Computed values

## Ga2Pt4Ca [I4/mmm]
DFT (r2SCAN) results
shear modulus G: 26 GPa
modulus of elasticity: 73 GPa

## ThOTe(001) [P4/nmm] covered by AlTi4N3(0001) [P6_3/mmc], fit 2
r2SCAN+rVV10 results
shortest interfacial contact distance: 2.61 Å
interface dipole Δ: 0.248 eV

## AlN(10-10) [P6_3mc]/La2O2Se(01-11) [P-3m1] junction
r2SCAN+rVV10 with HSE06 band edges results
valence-band offset (AlN minus La2O2Se): -0.987 eV
conduction-band offset (AlN minus La2O2Se): 1.40 eV

## NbP(101) [I4_1md] on CuCrO2(11-20) [R-3m]
r2SCAN+rVV10 with HSE06 band edges results
remark: this method failed a lab check: a barrier's change between two metals on one substrate
n-SBH: 1.75 eV
p-SBH: 1.51 eV

## LaAlO3(110) [Pm-3m] covered by RbHgF3(110) [Pm-3m], fit 2
r2SCAN+rVV10 results
work of separation: 1.88 J/m²
shortest interfacial contact distance: 1.79 Å
interface dipole Δ: -1.06 eV

## GaGeO3 [P-31m]
HSE06 with spin-orbit coupling where it matters, over all directions results
electron effective mass m*: 0.30 mₑ

## Fm-3m PbS(100) on P4/nmm CaHCl(001)
r2SCAN+rVV10 results
work of separation: 0.248 J/m²
shortest interfacial contact distance: 3.35 Å
interface dipole Δ: 0.0990 eV

## Al(111) [Fm-3m] on Na2PtO2(011) [Immm]
r2SCAN+rVV10 with HSE06 band edges results
remark: this method failed a lab check: a barrier's change between two metals on one substrate
n-SBH: 1.96 eV
p-SBH: 1.23 eV